We ran rev-vdW-DF2 on ZnEt2 adsorbed on bare tetragonal W2N(001), of the β-Mo2N type (coverage 0.68 × 10¹⁴ cm⁻², molecular state) (remark: the same calculation in r2SCAN+rVV10 missed its lab check; the surface is metastable, as it has a lower form; at best metastable, as a reacted form is lower in r2SCAN+rVV10) and found that its electronic adsorption energy ΔE_ads, exothermic negative is -2.09 eV.

We ran rev-vdW-DF2//r2SCAN+rVV10 on NO(ads) on surface-fluorinated wurtzite-structure ZnO(101̄0) with 11.9 F per 100 Å² (coverage 0.75 × 10¹⁴ cm⁻², molecular state) (remark: not checked against measurements; the gap nearly closes, so it's sensitive to the cell and method; the surface is metastable, as it has a lower form) and found that its electronic adsorption energy ΔE_ads, exothermic negative is -0.34 eV.

We ran RPBE//rev-vdW-DF2 on adsorbed WO₂ on tetragonal WSi₂(112) (Si termination, Si precoverage 16.9 nm⁻²) (1.24 nm² surface supercell) (remark: the same calculation in rev-vdW-DF2 missed its lab check on clean surfaces; the surface itself rearranges; an adsorbed state may be short-lived; the layer has a lower arrangement that the search missed) and found that its adsorbate binding energy (negative = attractive) is -3.66 eV.

When SiH₃Cl on the N(CH₃)₂-modified TaSi₂(101̄2) slab (silicon termination, initial N(CH₃)₂ surface density 3.9 per nm²) (1.53 nm² surface supercell) is calculated with rev-vdW-DF2 (remark: this method missed its lab check on clean surfaces; a pose with a barely broken bond is lower; an adsorbed state may be short-lived), the adsorbate binding energy (negative = attractive) is -0.32 eV.

When I* on Si-terminated Mo₃Si(110) with F preadsorbed at a coverage of 14.8 nm⁻² (1.35 nm² surface supercell) is calculated with RPBE//rev-vdW-DF2 (remark: the same calculation in rev-vdW-DF2 missed its lab check on clean surfaces; the surface itself rearranges; the layer has a lower arrangement that the search missed; may include a further rebuilding of the surface), the adsorbate binding energy (negative = attractive) is -1.22 eV.

We ran r2SCAN+rVV10//rev-vdW-DF2 on RuF₃/RuAl(110) with mixed Al/Ru termination (remark: the same calculation in rev-vdW-DF2 missed its lab check; the slab's lower magnetic state isn't used) and found that its adsorbate binding energy (negative = attractive) is -5.24 eV and its formation energy (reference species: Ru(s), HF(g), H₂(g)) is -1.23 eV.

When MoO₂I₂* on CH₃-precovered Mo(110), 7.1 CH₃ nm⁻² (1.12 nm² surface supercell) is calculated with optB88-vdW//rev-vdW-DF2 (remark: the same calculation in rev-vdW-DF2 missed its lab check on clean surfaces), the adsorbate binding energy (negative = attractive) is -3.23 eV.

When EtOH adsorbed on Ge(111), with one H on each top Ge atom (coverage 0.80 × 10¹⁴ cm⁻², molecular state) is calculated with rev-vdW-DF2//r2SCAN+rVV10 (remark: not checked against measurements), the electronic adsorption energy ΔE_ads, exothermic negative is -0.20 eV.